First-principles data

| Compound | Space group | System | Method | Result |
|---|---|---|---|---|
| monoclinic Li$_{2}$CaI$_{4}$ | C2/m | - | r2SCAN | B$_{0}$ 13 GPa |
| BaSrNiWO6 | F-43m | - | r2SCAN+U | shear modulus of elasticity 81 GPa; Young's modulus of elasticity 205 GPa |
| monoclinic Sr$_{2}$Mn(PO$_{4}$)(P$_{2}$O$_{7}$) | P2$_{1}$/c | - | r2SCAN+U | mean atomic volume 12.7 Å3/atom |
| hexagonal TaRu$_{3}$ | P$\bar{6}$m2 | - | the RPA on the bulk modulus (on r2SCAN's orbitals) | B$_{RPA}$ 276 GPa |
| elpasolite Rb$_{2}$NaScF$_{6}$ (100) | - | - | r2SCAN | specific surface energy 0.47 J/m^2 |
| tetragonal TiRh | P4/mmm | - | PBEsol+DMFT at 600 K with a fixed double counting | proportion of states on the magnetic ions at the poorer edge of the DMFT band gap, defined as 0 if the gap is absent or set by a broad band 0.00 % |
| B2 TiCo | - | NM calculation | r2SCAN | volumetric mass density 6.90 g/cc; cohesive energy of the solid 4.95 eV per atom; Fermi-level density of states 1.413 per eV per atom |
| orthorhombic MgBe$_{2}$Se$_{3}$ | Fdd2 | - | r2SCAN | mean atomic volume 19.9 Å3/atom |